Calculations on NpI4 [#15] with r²SCAN+rVV10 yield a DOS effective mass m_d* of the conduction band of 11 m_e, a N_C (300 K) of 8.7e+20 cm^-3, a gap to the next-higher conduction band in the same spin channel of 0.08 eV, a m_h* of 2.3 m_e, a hole DOS effective mass of 3.6 m_e and an effective density of states in the valence band at room temperature of 1.7e+20 cm^-3.
Calculations on Y2OSe2 [#62] with r2SCAN meta-GGA yield a DOS effective mass m_d* of the conduction band of 0.66 m_e, a N_C (300 K) of 1.3e+19 cm^-3, an E_CB2 − E_CB1 of 0.00 eV, a m_h* of 1.2 m_e, a hole DOS effective mass of 1.3 m_e and an effective density of states in the valence band at room temperature of 3.7e+19 cm^-3.
With r²SCAN+rVV10, we obtain for TiTl4Se4 [#14] a DOS effective mass m_d* of the conduction band of 8.1 m_e, a N_C (300 K) of 5.8e+20 cm^-3, an E_CB2 − E_CB1 of 0.00 eV, a m_h* of 3.3 m_e, a hole DOS effective mass of 5.6 m_e and an effective density of states in the valence band at room temperature of 3.3e+20 cm^-3.
Calculations on YNd2Rb3O6 [#12] with r2SCAN meta-GGA yield a DOS effective mass m_d* of the conduction band of 1.3 m_e, a N_C (300 K) of 3.6e+19 cm^-3, an E_CB2 − E_CB1 of 0.75 eV, a m_h* of 3.7 m_e, a hole DOS effective mass of 14 m_e and an effective density of states in the valence band at room temperature of 1.3e+21 cm^-3.
With r²SCAN+rVV10, we obtain for VMnRb2S4 [#70] a DOS effective mass m_d* of the conduction band of 5.2 m_e, a N_C (300 K) of 2.9e+20 cm^-3, a gap to the next-higher conduction band in the same spin channel of 0.00 eV, a m_h* of 3.1 m_e, a hole DOS effective mass of 4.3 m_e and an effective density of states in the valence band at room temperature of 2.2e+20 cm^-3.
Calculations on RbV2MoO8 [P-1] with r²SCAN+U yield a DOS effective mass m_d* of the conduction band of 3.5 m_e, a N_C (300 K) of 1.6e+20 cm^-3, a gap to the next-higher conduction band in the same spin channel of 0.37 eV, a m_h* of 4.4 m_e, a hole DOS effective mass of 9.7 m_e and an effective density of states in the valence band at room temperature of 7.6e+20 cm^-3.
With r²SCAN+rVV10, we obtain for ZrY3K3S8 [#166] a DOS effective mass m_d* of the conduction band of 0.79 m_e, a N_C (300 K) of 1.8e+19 cm^-3, an E_CB2 − E_CB1 of 0.16 eV, a m_h* of 0.89 m_e, a hole DOS effective mass of 2.0 m_e and an effective density of states in the valence band at room temperature of 7.3e+19 cm^-3.
Calculations on Mo2AgAcO8 [#164] with r2SCAN meta-GGA yield a DOS effective mass m_d* of the conduction band of 13 m_e, a N_C (300 K) of 1.1e+21 cm^-3, an E_CB2 − E_CB1 of 0.00 eV, a hole DOS effective mass of 38 m_e, an effective density of states in the valence band at room temperature of 5.8e+21 cm^-3 and an energy separation between the two highest valence bands of 0.00 eV.
Calculations on KLiSnAs2 [C2/m] with r²SCAN+rVV10 yield a DOS effective mass m_d* of the conduction band of 0.15 m_e, a N_C (300 K) of 1.4e+18 cm^-3, an E_CB2 − E_CB1 of 1.08 eV, a m_h* of 0.89 m_e, a hole DOS effective mass of 2.7 m_e and an effective density of states in the valence band at room temperature of 1.1e+20 cm^-3.
Calculations on ULi2Cl6 [#162] with r²SCAN+U yield a DOS effective mass m_d* of the conduction band of 17 m_e, a N_C (300 K) of 1.8e+21 cm^-3, a gap to the next-higher conduction band in the same spin channel of 0.00 eV, an energy offset to the CBM of the other spin channel of 0.95 eV, a m_h* of 7.0 m_e and a hole DOS effective mass of 5.7 m_e.
With r²SCAN+rVV10, we obtain for thallium tin trichloride [#148] a DOS effective mass m_d* of the conduction band of 4.0 m_e, a N_C (300 K) of 2e+20 cm^-3, an E_CB2 − E_CB1 of 0.13 eV, a m_h* of 2.4 m_e, a hole DOS effective mass of 2.6 m_e and an effective density of states in the valence band at room temperature of 1.1e+20 cm^-3.
With r²SCAN+U+rVV10, we obtain for MnAg2Cl6 [#148] a DOS effective mass m_d* of the conduction band of 3.0 m_e, a N_C (300 K) of 1.3e+20 cm^-3, a gap to the next-higher conduction band in the same spin channel of 0.24 eV, an energy offset to the CBM of the other spin channel of 1.94 eV, a m_h* of 3.0 m_e and a hole DOS effective mass of 4.4 m_e.
Calculations on Tl2SrThCl8 [Pmmm] with r²SCAN+rVV10 yield a DOS effective mass m_d* of the conduction band of 9.5 m_e, a N_C (300 K) of 7.3e+20 cm^-3, an E_CB2 − E_CB1 of 0.08 eV, a m_h* of 1.3 m_e, a hole DOS effective mass of 1.5 m_e and an effective density of states in the valence band at room temperature of 4.8e+19 cm^-3.
With r2SCAN meta-GGA, we obtain for Rh3PtAg3O8 [#12] a DOS effective mass m_d* of the conduction band of 1.8 m_e, a N_C (300 K) of 6.2e+19 cm^-3, an E_CB2 − E_CB1 of 0.55 eV, a m_h* of 3.3 m_e, a hole DOS effective mass of 6.1 m_e and an effective density of states in the valence band at room temperature of 3.7e+20 cm^-3.
Calculations on NbVO4 [C2221] with r²SCAN+U yield a DOS effective mass m_d* of the conduction band of 1.5 m_e, a N_C (300 K) of 4.4e+19 cm^-3, a gap to the next-higher conduction band in the same spin channel of 0.00 eV, an energy offset to the CBM of the other spin channel of 0.05 eV, a m_h* of 1.3 m_e and a hole DOS effective mass of 1.0 m_e.
Calculations on SnAl4O7 [#31] with r2SCAN meta-GGA yield a DOS effective mass m_d* of the conduction band of 0.65 m_e, a N_C (300 K) of 1.3e+19 cm^-3, an E_CB2 − E_CB1 of 0.69 eV, a m_h* of 3.3 m_e, a hole DOS effective mass of 3.8 m_e and an effective density of states in the valence band at room temperature of 1.9e+20 cm^-3.
With r2SCAN meta-GGA, we obtain for troilite (iron(II) sulfide) a DOS effective mass m_d* of the conduction band of 13 m_e, a N_C (300 K) of 1.2e+21 cm^-3, a gap to the next-higher conduction band in the same spin channel of 0.00 eV, a m_h* of 5.6 m_e, a hole DOS effective mass of 14 m_e and an effective density of states in the valence band at room temperature of 1.3e+21 cm^-3.
With r²SCAN+rVV10, we obtain for ReH7C2O5 [#2] a DOS effective mass m_d* of the conduction band of 7.9 m_e, a N_C (300 K) of 5.6e+20 cm^-3, an E_CB2 − E_CB1 of 0.22 eV, a m_h* of 24 m_e, a hole DOS effective mass of 19 m_e and an effective density of states in the valence band at room temperature of 2.1e+21 cm^-3.
With r²SCAN+U, we obtain for CoCs2SiO4 [#36] a DOS effective mass m_d* of the conduction band of 2.0 m_e, a N_C (300 K) of 7e+19 cm^-3, a gap to the next-higher conduction band in the same spin channel of 0.04 eV, a m_h* of 11 m_e, a hole DOS effective mass of 9.4 m_e and an effective density of states in the valence band at room temperature of 7.2e+20 cm^-3.
Calculations on M-type ytterbium tantalate with r2SCAN meta-GGA yield a DOS effective mass m_d* of the conduction band of 13 m_e, a N_C (300 K) of 1.2e+21 cm^-3, a gap to the next-higher conduction band in the same spin channel of 0.00 eV, an energy offset to the CBM of the other spin channel of 3.43 eV, a m_h* of 4.1 m_e and a hole DOS effective mass of 2.7 m_e.
With r²SCAN+U, we obtain for RhFeBa3O6 [#167] a DOS effective mass m_d* of the conduction band of 14 m_e, a N_C (300 K) of 1.3e+21 cm^-3, a gap to the next-higher conduction band in the same spin channel of 0.00 eV, a m_h* of 8.0 m_e, a hole DOS effective mass of 14 m_e and an effective density of states in the valence band at room temperature of 1.3e+21 cm^-3.
With r²SCAN+U, we obtain for LiCo2P3O10 [P21/m] a DOS effective mass m_d* of the conduction band of 16 m_e, a N_C (300 K) of 1.6e+21 cm^-3, a gap to the next-higher conduction band in the same spin channel of 0.00 eV, a m_h* of 9.5 m_e, a hole DOS effective mass of 8.9 m_e and an effective density of states in the valence band at room temperature of 6.7e+20 cm^-3.
Calculations on C11H17Br2N3Zn [#2] with r²SCAN+rVV10 yield a DOS effective mass m_d* of the conduction band of 9.1 m_e, a N_C (300 K) of 6.9e+20 cm^-3, an E_CB2 − E_CB1 of 0.02 eV, a m_h* of 14 m_e, a hole DOS effective mass of 8.9 m_e and an effective density of states in the valence band at room temperature of 6.7e+20 cm^-3.
Calculations on IrRbCs2O4 [#119] with r2SCAN meta-GGA yield a DOS effective mass m_d* of the conduction band of 1.8 m_e, a N_C (300 K) of 6.3e+19 cm^-3, a gap to the next-higher conduction band in the same spin channel of 0.43 eV, a m_h* of 21 m_e, a hole DOS effective mass of 22 m_e and an effective density of states in the valence band at room temperature of 2.5e+21 cm^-3.
Calculations on C7H9BO3 [#14] with r²SCAN+rVV10 yield a DOS effective mass m_d* of the conduction band of 5.1 m_e, a N_C (300 K) of 2.9e+20 cm^-3, an E_CB2 − E_CB1 of 0.00 eV, a m_h* of 14 m_e, a hole DOS effective mass of 12 m_e and an effective density of states in the valence band at room temperature of 1e+21 cm^-3.
With r2SCAN meta-GGA, we obtain for PdSrTeO6 [#149] a DOS effective mass m_d* of the conduction band of 4.7 m_e, a N_C (300 K) of 2.5e+20 cm^-3, an E_CB2 − E_CB1 of 0.39 eV, a m_h* of 5.0 m_e, a hole DOS effective mass of 6.7 m_e and an effective density of states in the valence band at room temperature of 4.3e+20 cm^-3.
Calculations on ordered Sr0.5Ca0.5WO4 [#119] with r2SCAN meta-GGA yield a DOS effective mass m_d* of the conduction band of 1.2 m_e, a N_C (300 K) of 3.2e+19 cm^-3, an E_CB2 − E_CB1 of 0.53 eV, a m_h* of 6.1 m_e, a hole DOS effective mass of 9.2 m_e and an effective density of states in the valence band at room temperature of 7e+20 cm^-3.
With r²SCAN+rVV10, we obtain for LaAsOSe2 [P4/nmm] a DOS effective mass m_d* of the conduction band of 3.0 m_e, a N_C (300 K) of 1.3e+20 cm^-3, an E_CB2 − E_CB1 of 0.00 eV, a m_h* of 0.094 m_e, a hole DOS effective mass of 0.68 m_e and an effective density of states in the valence band at room temperature of 1.4e+19 cm^-3.
Calculations on BaBr2·2H2O [#15] with r2SCAN meta-GGA yield a DOS effective mass m_d* of the conduction band of 0.35 m_e, a N_C (300 K) of 5.3e+18 cm^-3, an E_CB2 − E_CB1 of 1.18 eV, a m_h* of 2.9 m_e, a hole DOS effective mass of 4.1 m_e and an effective density of states in the valence band at room temperature of 2.1e+20 cm^-3.
With r2SCAN meta-GGA, we obtain for RhLiS2 [#164] a DOS effective mass m_d* of the conduction band of 3.2 m_e, a N_C (300 K) of 1.4e+20 cm^-3, an E_CB2 − E_CB1 of 0.00 eV, a m_h* of 1.2 m_e, a hole DOS effective mass of 5.8 m_e and an effective density of states in the valence band at room temperature of 3.5e+20 cm^-3.
Calculations on MnVP4O14 [#1] with r²SCAN+U yield a DOS effective mass m_d* of the conduction band of 5.4 m_e, a N_C (300 K) of 3.1e+20 cm^-3, a gap to the next-higher conduction band in the same spin channel of 0.08 eV, an energy offset to the CBM of the other spin channel of 0.07 eV, a m_h* of 10 m_e and a hole DOS effective mass of 7.8 m_e.
With r2SCAN meta-GGA, we obtain for Ti2Cu2La2Ra2O11 [#123] a DOS effective mass m_d* of the conduction band of 2.0 m_e, a N_C (300 K) of 6.9e+19 cm^-3, a gap to the next-higher conduction band in the same spin channel of 0.00 eV, a m_h* of 0.59 m_e, a hole DOS effective mass of 2.6 m_e and an effective density of states in the valence band at room temperature of 1e+20 cm^-3.